DFT results

Task: estimate the PBEsol result for LaPd2Al3 in P6/mmm.
Answer: enthalpy of formation -0.84 eV atom⁻¹

Q: What does PBEsol give for Ni4TiSnO8 in F-43m (remark: not the ground state)?
A: The enthalpy of formation is -1.35 eV atom⁻¹.

Task: estimate the LDA result for Cs2Mg3N2S in P6/mmm.
Answer: enthalpy of formation -0.42 eV atom⁻¹

Task: estimate the PET-MAD-S 1.6+D3(BJ) (machine-learned potential) result for PbGeSi4N8 in F-43m.
Answer: enthalpy of formation -0.60 eV atom⁻¹

Q: What does r²SCAN give for WGe3O8 in C2 (remark: doubtful: it includes the strain energy of another functional's geometry)?
A: The enthalpy of formation is -1.68 eV atom⁻¹.

Q: What does PBEsol give for Th2MnN3 in C2/m?
A: The enthalpy of formation is -1.52 eV atom⁻¹.

Q: What does PBEsol give for Mn2NCl in P3m1 (remark: doubtful)?
A: The enthalpy of formation is -0.41 eV atom⁻¹.

Task: estimate the AM05 result for BaAl2TiO6 in P4/mmm (remark: doubtful: it includes the strain energy of another functional's geometry).
Answer: enthalpy of formation -2.73 eV atom⁻¹